DFT results

Al2O3 layer on the (110) surface of In0.5Ga0.5As, model's 2 Ga atoms bonded to three As and one H in the In0.5Ga0.5As in a stack
functional: PBEsol on HSE06 geometries
remark: atoms' shifts narrowly missed their lab check; one small model of the interface; the alloy is an ordered stand-in
mean initial-state ΔBE(Ga 2p) relative to the In0.5Ga0.5As interior average: -0.55 eV
min. initial-state Ga 2p CLS (vs. In0.5Ga0.5As interior average): -0.59 eV
maximum initial-state Ga 2p binding energy shift relative to the average line inside the In0.5Ga0.5As: -0.50 eV